Relaxed structures from a DFT study of Ni on Ga's site at the Ga core of the 90° Shockley partial in GaP (F-43m)

They can include metastable forms and reference structures, such as a clean host or a free molecule. Learned potentials proposed many of the starting structures, and made any amorphous part.

The defect in the dipole's cell (Ga287NiP288, charge +1), relaxed in r2SCAN:
576
Lattice="18.8726 -18.9398 0.0166 21.1277 18.9398 -0.0294 0 0 15.4207" pbc="T T T"
Ga 17.31 -12.221 0.009
P 10.559 -9.863 0.02
P 17.278 -9.855 0.007
Ga 19.509 -9.071 0.006
P 19.543 -6.706 0.007
P 26.16 -6.715 0.003
Ga 28.376 -5.959 0.023
Ga 8.281 -5.873 0.014
Ga 21.772 -5.916 0.003
P 21.891 -3.55 0.001
P 28.439 -3.591 0.018
P 8.211 -3.503 0.014
Ga 3.679 -2.755 0.008
Ga 17.479 -2.757 -0.001
Ga 24.121 -2.755 -0.006
P 3.385 -0.392 0.018
P 34.087 2.715 0.001
P 7.357 2.797 0.002
P 20.32 2.758 -0.004
P 13.76 2.9 -0.002
Ga 15.983 3.6 0.003
Ga 22.566 3.562 -0.007
Ga 36.315 3.565 -0.016
P 16.058 5.944 0.009
P 22.678 5.922 -0.002
P 29.43 5.862 0.033
Ga 18.27 6.718 0
Ga 24.921 6.704 0.002
Ga 31.678 6.684 0
P 11.671 9.061 -0.005
P 18.294 9.072 0.004
P 24.959 9.072 -0.002
Ga 13.88 9.819 0.029
Ga 20.505 9.868 -0.005
Ga 27.196 9.866 0.009
P 20.471 12.23 -0.01
P 27.178 12.24 -0.006
Ga 16.053 12.948 -0.006
Ga 22.688 13.023 -0.014
P 22.586 15.386 -0.026
Ga 18.131 16.151 -0.024
Ga 7.713 0.447 0.064
Ga 29.414 3.473 0.088
P 13.855 12.165 0.07
Ga 30.661 -2.891 0.225
Ga 13.433 0.6 0.188
P 31.266 -0.598 0.75
Ga 11.031 0.621 1.515
P 33.335 -0.597 1.639
P 11.77 -3.448 1.808
P 16.336 -16.169 1.928
Ga 18.556 -15.37 1.93
P 18.436 -13.012 1.932
P 25.044 -12.973 1.914
Ga 13.917 -12.253 1.937
Ga 20.654 -12.225 1.929
P 13.909 -9.865 1.931
P 20.616 -9.864 1.93
P 27.22 -9.853 1.917
Ga 16.155 -9.069 1.936
Ga 22.83 -9.072 1.928
Ga 29.44 -9.132 1.933
P 29.433 -6.799 1.938
P 16.191 -6.693 1.938
P 22.856 -6.712 1.93
P 9.451 -6.64 1.939
Ga 18.44 -5.914 1.934
Ga 25.072 -5.936 1.927
Ga 11.71 -5.836 1.881
P 25.162 -3.573 1.924
P 4.84 -3.528 1.945
P 18.56 -3.547 1.936
Ga 33.754 -2.92 1.932
Ga 20.81 -2.751 1.925
Ga 27.377 -2.821 1.938
Ga 14.103 -2.726 1.91
P 27.7 -0.461 1.868
P 21.121 -0.395 1.903
Ga 16.793 0.407 1.938
Ga 23.392 0.406 1.856
Ga 37.779 0.413 1.878
P 4.083 2.763 1.918
P 17.023 2.763 1.929
P 23.687 2.758 1.91
P 10.541 2.885 1.857
Ga 32.843 3.433 1.93
Ga 25.971 3.521 1.918
Ga 6.244 3.625 1.897
Ga 19.247 3.558 1.926
Ga 12.719 3.687 1.933
P 32.796 5.836 1.918
P 19.354 5.918 1.928
P 26.051 5.895 1.924
P 12.762 6.009 1.933
Ga 8.368 6.749 1.876
Ga 14.98 6.724 1.94
Ga 21.576 6.716 1.926
P 21.614 9.08 1.924
P 28.334 9.062 1.937
Ga 17.191 9.848 1.933
Ga 23.841 9.873 1.924
P 17.154 12.202 1.931
P 23.818 12.241 1.917
Ga 19.353 13.005 1.918
Ga 26.048 13.045 1.922
P 19.245 15.365 1.903
Ga 21.439 16.171 1.897
P 21.143 18.535 1.877
Ga 9.439 -9.037 1.951
Ga 31.63 -6.052 2.041
Ga 7.073 -2.682 1.97
P 14.567 -0.391 1.983
Ga 4.481 0.412 1.961
Ga 28.308 6.67 1.964
P 14.987 9.065 1.952
P 6.774 -0.322 2.069
P 30.49 2.654 2.066
P 31.589 -3.713 2.174
Ga 29.855 0.366 2.376
P 11.351 -0.38 3.618
Ga 26.588 0.384 3.747
Ga 34.315 0.389 3.711
Ga 26.115 -9.105 3.849
P 12.815 -6.641 3.84
Ga 24.11 -2.767 3.848
Ga 10.743 -2.68 3.785
P 3.316 -0.406 3.838
P 24.375 -0.408 3.822
P 36.619 -0.41 3.751
Ga 1.087 0.404 3.826
P 34.06 2.737 3.835
P 13.748 2.777 3.834
P 7.28 2.897 3.84
Ga 22.581 3.557 3.842
Ga 36.311 3.553 3.821
Ga 9.463 3.693 3.806
P 22.69 5.923 3.848
P 9.464 6.022 3.805
Ga 24.932 6.711 3.849
P 24.975 9.086 3.848
P 20.461 12.218 3.846
P 27.221 12.285 3.845
Ga 22.675 13.011 3.841
P 22.56 15.371 3.828
Ga 18.133 16.172 3.822
P 19.656 -16.176 3.859
Ga 21.859 -15.375 3.862
P 15.074 -13.022 3.861
P 21.749 -13.02 3.86
Ga 17.309 -12.228 3.859
Ga 23.949 -12.223 3.856
P 10.56 -9.872 3.872
P 17.279 -9.862 3.86
P 23.909 -9.873 3.857
Ga 19.51 -9.076 3.859
Ga 12.795 -9.034 3.856
P 26.116 -6.767 3.856
P 19.544 -6.711 3.859
Ga 28.336 -6.085 3.864
Ga 15.079 -5.879 3.868
Ga 21.77 -5.919 3.857
Ga 8.337 -5.785 3.871
P 28.328 -3.765 3.852
P 21.883 -3.555 3.853
P 34.847 -3.616 3.875
P 15.173 -3.505 3.878
P 8.356 -3.368 3.872
Ga 3.642 -2.766 3.858
Ga 17.463 -2.743 3.865
P 17.79 -0.391 3.903
Ga 13.542 0.41 3.929
Ga 20.057 0.404 3.858
P 27.068 2.713 3.872
P 20.336 2.76 3.85
Ga 15.956 3.556 3.861
P 16.046 5.913 3.864
P 29.425 5.855 3.918
Ga 18.259 6.699 3.857
Ga 31.679 6.671 3.855
Ga 11.672 6.759 3.859
P 11.667 9.091 3.86
P 18.287 9.056 3.857
Ga 13.888 9.811 3.888
Ga 20.497 9.857 3.852
Ga 27.217 9.895 3.857
P 13.873 12.146 3.927
Ga 16.054 12.966 3.865
Ga 29.398 3.466 3.985
Ga 30.444 -2.919 4.103
Ga 7.731 0.591 4.075
P 29.873 -0.611 4.647
Ga 9.932 0.597 5.167
P 27.796 -0.604 5.513
P 33.43 -0.463 5.687
Ga 37.745 0.403 5.697
P 10.523 2.835 5.687
Ga 8.365 6.754 5.745
P 21.139 18.542 5.727
P 16.311 -16.176 5.783
Ga 18.538 -15.38 5.788
P 18.426 -13.019 5.791
P 25.041 -12.977 5.796
Ga 13.951 -12.214 5.791
Ga 20.646 -12.232 5.791
P 20.608 -9.87 5.79
P 13.926 -9.84 5.784
P 27.219 -9.846 5.779
Ga 16.169 -9.059 5.788
Ga 22.823 -9.08 5.787
Ga 29.435 -9.109 5.805
Ga 9.439 -9.041 5.799
P 29.432 -6.773 5.812
P 16.202 -6.691 5.787
P 22.845 -6.723 5.787
P 9.45 -6.645 5.796
Ga 25.06 -5.962 5.786
Ga 18.447 -5.912 5.787
Ga 11.706 -5.831 5.786
P 4.803 -3.561 5.779
P 25.129 -3.608 5.784
P 18.567 -3.549 5.787
P 11.76 -3.439 5.789
Ga 27.34 -2.913 5.763
Ga 20.815 -2.753 5.784
Ga 33.738 -2.829 5.788
Ga 7.018 -2.706 5.776
Ga 14.079 -2.685 5.829
P 6.48 -0.389 5.82
P 21.117 -0.397 5.791
Ga 4.296 0.399 5.801
Ga 16.678 0.406 5.845
Ga 23.359 0.416 5.769
P 4.066 2.766 5.777
P 17.021 2.758 5.79
P 23.668 2.766 5.781
Ga 19.248 3.548 5.779
Ga 25.937 3.548 5.774
Ga 32.926 3.541 5.802
Ga 6.237 3.618 5.785
Ga 12.722 3.593 5.764
P 12.753 5.944 5.768
P 19.354 5.912 5.783
P 26.039 5.913 5.785
P 32.846 5.907 5.78
Ga 14.964 6.702 5.794
Ga 21.577 6.706 5.777
Ga 28.294 6.693 5.819
P 14.981 9.049 5.811
P 21.611 9.07 5.777
P 28.328 9.075 5.792
Ga 17.188 9.833 5.784
Ga 23.837 9.858 5.775
P 17.159 12.185 5.782
P 23.805 12.222 5.767
Ga 19.351 13.009 5.771
Ga 26.031 13.02 5.766
P 19.24 15.373 5.755
Ga 21.436 16.177 5.754
Ga 31.639 -6.039 5.866
P 31.608 -3.698 5.949
P 30.688 2.703 5.925
P 14.392 -0.332 5.962
Ga 31.289 0.409 6.227
P 9.765 -0.39 7.324
Ga 10.399 -2.674 7.617
P 24.529 -0.406 7.632
Ga 26.84 0.388 7.583
Ga 34.545 0.373 7.57
Ga 9.486 3.652 7.617
P 19.653 -16.177 7.72
Ga 21.858 -15.378 7.722
P 15.077 -13.013 7.721
P 21.756 -13.016 7.72
Ga 17.311 -12.221 7.721
Ga 23.954 -12.198 7.72
P 10.559 -9.864 7.729
P 17.278 -9.855 7.719
P 23.926 -9.846 7.717
Ga 19.509 -9.07 7.718
Ga 26.139 -9.07 7.711
Ga 12.799 -9.047 7.716
P 12.834 -6.664 7.703
P 19.543 -6.705 7.718
P 26.159 -6.715 7.716
Ga 28.376 -5.959 7.734
Ga 8.264 -5.89 7.721
Ga 15.094 -5.897 7.719
Ga 21.772 -5.915 7.716
P 28.439 -3.591 7.728
P 34.839 -3.643 7.703
P 8.178 -3.529 7.711
P 15.209 -3.533 7.724
P 21.89 -3.549 7.713
Ga 3.66 -2.759 7.717
Ga 17.48 -2.754 7.721
Ga 24.121 -2.755 7.706
P 17.786 -0.402 7.744
P 36.755 -0.419 7.658
Ga 1.071 0.4 7.723
Ga 7.583 0.386 7.718
Ga 20.03 0.404 7.713
P 27.105 2.733 7.676
P 34.087 2.714 7.713
P 7.34 2.769 7.677
P 20.321 2.758 7.715
P 13.812 2.886 7.706
Ga 16.001 3.612 7.715
Ga 22.565 3.56 7.708
Ga 36.315 3.564 7.698
P 22.677 5.92 7.711
P 29.43 5.861 7.743
P 9.461 5.986 7.659
P 16.072 5.953 7.719
Ga 11.672 6.726 7.69
Ga 18.278 6.724 7.711
Ga 24.918 6.7 7.714
Ga 31.678 6.683 7.709
P 11.669 9.061 7.701
P 18.297 9.076 7.714
P 24.954 9.066 7.709
Ga 13.879 9.82 7.739
Ga 20.506 9.868 7.705
Ga 27.19 9.857 7.719
P 20.468 12.229 7.7
P 27.165 12.226 7.7
Ga 16.053 12.949 7.705
Ga 22.682 13.019 7.695
P 22.572 15.38 7.684
Ga 18.132 16.152 7.688
P 3.326 -0.401 7.773
Ga 29.414 3.472 7.798
P 13.855 12.166 7.78
Ga 30.662 -2.891 7.935
Ga 13.358 0.591 7.935
P 31.267 -0.598 8.459
Ga 11.109 0.613 8.922
P 33.335 -0.598 9.35
P 11.74 -3.395 9.528
P 10.559 2.858 9.512
P 16.335 -16.169 9.645
Ga 18.554 -15.37 9.649
P 18.435 -13.012 9.646
P 25.057 -13.002 9.632
Ga 13.916 -12.253 9.65
Ga 20.652 -12.224 9.645
P 13.91 -9.866 9.646
P 20.616 -9.864 9.643
P 27.222 -9.864 9.632
Ga 16.155 -9.069 9.649
Ga 22.83 -9.071 9.644
Ga 29.44 -9.135 9.642
P 29.432 -6.801 9.648
P 22.857 -6.712 9.642
P 9.45 -6.643 9.643
Ga 18.441 -5.915 9.648
Ga 25.072 -5.936 9.64
Ga 11.699 -5.798 9.599
P 25.163 -3.573 9.634
P 4.827 -3.538 9.649
Ga 33.754 -2.921 9.643
Ga 20.812 -2.751 9.639
Ga 27.378 -2.822 9.648
Ga 14.089 -2.69 9.628
P 27.701 -0.461 9.577
P 21.128 -0.396 9.623
Ga 23.395 0.406 9.571
Ga 37.773 0.412 9.604
P 4.096 2.76 9.631
P 17.016 2.758 9.649
P 23.688 2.758 9.624
Ga 32.842 3.433 9.641
Ga 25.971 3.521 9.63
Ga 6.274 3.586 9.596
Ga 19.237 3.553 9.644
Ga 12.715 3.695 9.597
P 32.795 5.836 9.629
P 19.351 5.914 9.641
P 26.05 5.894 9.635
P 12.764 6.016 9.634
Ga 8.378 6.736 9.595
Ga 14.98 6.727 9.644
Ga 21.573 6.713 9.638
P 21.61 9.077 9.635
P 28.334 9.06 9.647
Ga 17.191 9.85 9.643
Ga 23.837 9.868 9.634
P 17.154 12.203 9.642
P 23.812 12.235 9.626
Ga 19.352 13.005 9.63
Ga 26.041 13.035 9.629
P 19.244 15.365 9.616
Ga 21.439 16.17 9.613
P 21.134 18.532 9.618
Ga 9.44 -9.038 9.659
P 16.193 -6.696 9.654
P 18.563 -3.55 9.653
Ga 7.059 -2.713 9.672
P 14.516 -0.366 9.743
Ga 4.476 0.409 9.688
Ga 16.747 0.4 9.693
Ga 28.308 6.669 9.674
P 14.988 9.067 9.661
Ga 31.629 -6.053 9.752
P 6.787 -0.35 9.785
P 30.49 2.654 9.777
P 31.589 -3.714 9.884
Ga 29.856 0.365 10.085
P 10.939 -0.232 11.184
Ga 34.308 0.388 11.424
P 12.809 -6.63 11.546
Ga 10.654 -2.599 11.488
P 24.383 -0.409 11.533
P 36.609 -0.413 11.468
Ga 26.593 0.384 11.457
P 34.057 2.737 11.546
P 13.696 2.791 11.534
P 7.365 2.859 11.539
Ga 9.55 3.645 11.498
Ga 36.308 3.553 11.534
P 9.483 5.986 11.515
P 22.569 15.373 11.542
Ga 18.132 16.171 11.535
P 19.671 -16.175 11.573
Ga 21.877 -15.377 11.574
P 15.072 -13.023 11.572
P 21.756 -13.022 11.571
Ga 17.307 -12.229 11.571
Ga 23.96 -12.234 11.566
P 10.558 -9.87 11.582
P 17.279 -9.864 11.571
P 23.914 -9.881 11.567
Ga 19.51 -9.077 11.57
Ga 26.12 -9.111 11.561
Ga 12.79 -9.026 11.564
P 26.118 -6.771 11.567
P 19.546 -6.713 11.57
Ga 28.337 -6.087 11.575
Ga 15.076 -5.875 11.577
Ga 21.771 -5.918 11.567
Ga 8.328 -5.814 11.575
P 28.328 -3.767 11.563
P 21.887 -3.557 11.564
P 34.846 -3.618 11.587
P 15.165 -3.503 11.585
P 8.33 -3.413 11.57
Ga 3.655 -2.77 11.573
Ga 24.113 -2.767 11.558
Ga 17.457 -2.745 11.577
P 3.354 -0.407 11.578
P 17.794 -0.395 11.623
Ga 1.109 0.406 11.554
Ga 13.29 0.449 11.602
Ga 20.058 0.403 11.577
P 27.07 2.713 11.582
P 20.331 2.758 11.565
Ga 15.921 3.548 11.564
Ga 22.578 3.556 11.556
P 16.033 5.908 11.572
P 22.687 5.921 11.56
P 29.425 5.856 11.629
Ga 18.249 6.695 11.566
Ga 24.93 6.708 11.56
Ga 31.679 6.673 11.565
Ga 11.676 6.757 11.563
P 11.668 9.089 11.57
P 18.284 9.053 11.567
P 24.971 9.082 11.558
Ga 13.889 9.809 11.598
Ga 20.495 9.855 11.563
Ga 27.212 9.887 11.567
P 13.872 12.144 11.638
P 20.463 12.218 11.557
P 27.212 12.273 11.553
Ga 16.053 12.964 11.576
Ga 22.678 13.011 11.553
Ga 7.911 0.573 11.714
Ga 29.399 3.467 11.695
Ga 30.444 -2.92 11.814
P 29.874 -0.612 12.357
Ni 10.101 0.515 13.031
P 27.798 -0.605 13.224
P 33.425 -0.464 13.398
Ga 37.745 0.404 13.406
P 10.489 2.706 13.405
P 21.141 18.54 13.436
P 16.315 -16.176 13.492
Ga 18.543 -15.38 13.496
P 18.427 -13.019 13.5
P 25.063 -12.995 13.497
Ga 13.949 -12.214 13.499
Ga 20.647 -12.232 13.498
P 20.609 -9.871 13.499
P 27.226 -9.859 13.488
P 13.925 -9.84 13.488
Ga 16.168 -9.06 13.497
Ga 22.823 -9.08 13.492
Ga 29.438 -9.113 13.516
Ga 9.44 -9.041 13.511
P 29.432 -6.776 13.523
P 16.203 -6.694 13.492
P 22.846 -6.724 13.496
P 9.448 -6.645 13.506
Ga 25.061 -5.962 13.495
Ga 18.448 -5.915 13.496
Ga 11.695 -5.809 13.482
P 18.57 -3.554 13.493
P 25.131 -3.608 13.494
P 4.829 -3.547 13.495
P 11.727 -3.409 13.47
Ga 27.341 -2.913 13.473
Ga 20.818 -2.755 13.492
Ga 33.736 -2.83 13.499
Ga 7.062 -2.725 13.488
Ga 14.047 -2.689 13.523
P 6.7 -0.37 13.526
P 21.132 -0.401 13.497
Ga 4.432 0.411 13.491
Ga 16.634 0.41 13.523
Ga 23.369 0.416 13.478
P 4.109 2.767 13.481
P 16.995 2.757 13.493
P 23.671 2.766 13.49
Ga 19.233 3.547 13.488
Ga 25.939 3.549 13.485
Ga 32.924 3.541 13.513
Ga 6.292 3.594 13.49
Ga 12.647 3.579 13.462
P 12.736 5.933 13.482
P 19.347 5.911 13.492
P 26.04 5.914 13.495
P 32.844 5.908 13.49
Ga 8.386 6.737 13.45
Ga 14.951 6.691 13.502
Ga 21.574 6.707 13.487
Ga 28.294 6.694 13.53
P 14.976 9.041 13.522
P 21.612 9.072 13.488
P 28.328 9.076 13.503
Ga 17.184 9.828 13.495
Ga 23.84 9.862 13.486
P 17.158 12.182 13.493
P 23.814 12.23 13.479
Ga 19.351 13.007 13.482
Ga 26.043 13.028 13.479
P 19.243 15.372 13.466
Ga 21.441 16.176 13.466
Ga 31.638 -6.041 13.577
P 14.3 -0.325 13.597
P 30.687 2.703 13.636
P 31.607 -3.699 13.66
Ga 31.286 0.409 13.939
P 9.967 -0.317 15.131
P 24.533 -0.407 15.343
Ga 26.842 0.388 15.294
Ga 34.542 0.373 15.278
Ga 9.521 3.64 15.313
P 19.666 -16.176 15.42
Ga 21.872 -15.379 15.422
P 15.077 -13.012 15.429
P 21.761 -13.017 15.422
Ga 23.957 -12.197 15.412
P 23.927 -9.845 15.418
Ga 26.14 -9.069 15.413
Ga 12.799 -9.049 15.418
P 12.833 -6.666 15.392
Ga 15.093 -5.899 15.419
P 34.839 -3.644 15.412
P 15.205 -3.533 15.41
Ga 10.442 -2.651 15.352
P 17.785 -0.403 15.409
P 36.75 -0.42 15.362
Ga 1.107 0.403 15.406
Ga 20.033 0.404 15.402
P 27.106 2.733 15.387
P 9.47 5.977 15.377
Ga 11.674 6.728 15.406
